Calculated properties

- hexagonal Nb$_{2}$PN (P6$_{3}$/mmc): DFT-r2SCAN magnetic moment per atom 0.00 μ_B/atom